DFT results

When lattice diffusion of In in fcc Ir is calculated with RPBE (remark: the same calculation in r2SCAN missed its lab check), the energy barrier for migration of the pair formed by In on an Ir site and an Ir vacancy is 2.46 eV.